We ran r2SCAN+D4 on Bi4As2Se3 (space group P-3m1, No. 164) and found that its E_f is -0.24 eV atom⁻¹.